First-principles data

At the PBEsol at r2SCAN's lattice level, the complex formed by a carbon interstitial and a substitutional gold impurity in silicon (charge -2, Cs symmetry, local vibrational mode: the 2nd highest of 2) shows a harmonic frequency calculated in the 64-atom host supercell with one k-point of 694 1/cm. According to HSE06 on r2SCAN geometries, an In atom (bonded to 6 O at 2.10 to 2.38 Å) in amorphous In-Ga-Zn-O (In:Ga:Zn = 2:1:1) (non-defective cell, melt-quench realization 4) (remark: such values missed their lab check, which had only other elements; a learned potential made the glass) has a ¹¹⁵In quadrupolar coupling constant C_Q of 225 MHz.